Formula  Symmetry  System  Theory  Remark  Result
amorphous Al2O3 between Ru(0001) electrodes  -  Al atom (bonded to 3 O at 1.77 to 1.85 Å and 2 Ru at 2.52 to 2.92 Å; 2.3 Å into the amorphous Al2O3 from the electrode's outer plane) in a stack  LAK ΔSCF on r2SCAN geometries  atoms' shifts narrowly missed their lab check; one small model of the interface; the stack has a lower, rebuilt form; the shift's zero is unsure by a few tenths of an eV; the frozen core made Al's shifts 12% off in test molecules  core-level shift (CLS) of Al 2p from its mean binding energy in amorphous Al2O3 between 3 and 5.5 Å from the metal -1.14 eV
gaseous Mo(NtBu)2(NMe2)⁺  -  singlet, cation of: bis(tert-butylimido)(dimethylamido)molybdenum  ωB97X-D3(BJ)  -  shortest centre–ligand Mo–N bond distance 1.708 Å; center-to-ligand d_max(Mo–N) 1.903 Å; θ_min(N–Mo–N) 105 deg; ∠(N–Mo–N)_max 111 deg
α-Si3N4  P31c  interstitial B  r2SCAN with HSE06 band edges  a lower state may be missing; the guest may have taken a host atom's site; the host's gap may be too narrow  ε(+/2+) − Ev 2.26 eV; Ec − ε(+/2+) 3.87 eV; ε(-/+) − Ev 3.74 eV; Ec − ε(-/+) 2.39 eV
gaseous InS⁻  -  singlet, anion of: indium monosulfide  ωB97X-D3(BJ)  -  r(In-S) 2.292 Å
polar orthorhombic (Pca21) ZrO2 with N on 3.12% of the anion sites and F on 3.12% of the anion sites  -  no applied stress or strain, modeled with a Zr32O60N2F2 cell  r2SCAN+rVV10  -  mean strain-clamped static permittivity, electronic plus ionic 24.5; static k value along the long a-axis at fixed strain 21.2; εb at fixed strain (static) 25.5; static dielectric constant parallel to the polarization axis c at constant strain 26.6
W(110) (clean surface)  -  Mo(CO)6 adsorbed on a full inhibitor layer of pyrrole (bound by pyrrole → C4H4N* + ½ H2; 4.7 per nm²), 1.48 nm² supercell  rev-vdW-DF2//r2SCAN+rVV10  not checked against measurements  adsorption energy for molecular (undissociated) adsorption, negative if favorable -0.55 eV
aqueous [SnCl(OH)3(H2O)2] complex  -  singlet state, distorted octahedral geometry  ωB97M-V/SMD//B3LYP-D4 with no outer waters  -  IAO net charge q(Sn) 1.84 e; net charge on the Cl ligand from IAO population analysis -0.52 e; average IAO charge per water ligand 0.18 e; mean IAO partial charge on the OH ligands -0.56 e; maximum hydrogen IAO charge 0.443 e
a-InGaZnO4 obtained at a quenching rate of 270 K ps⁻¹  -  O atom (neighbours Ga at 1.91 Å (which has 4 O), Zn at 1.94 Å (3 O), Zn at 2.02 Å (3 O), Zn at 2.21 Å (6 O); 3.03 Å from the defect) at an O vacancy (charge 0; the missing O was bonded to 1 In, 1 Ga and 2 Zn; nearest metals Ga at 1.5 Å, In at 1.9 Å, Zn at 2.2 Å, Zn at 2.5 Å and In at 3.5 Å)  LAK with a full core hole on r2SCAN geometries  such values missed their lab check; a learned potential made the glass  O K-edge XAS onset shift vs. the same atom in the defect-free structure -0.20 eV; E_centroid(with defect) − E_centroid(without defect) for the same atom's O K-edge absorption 0.07 eV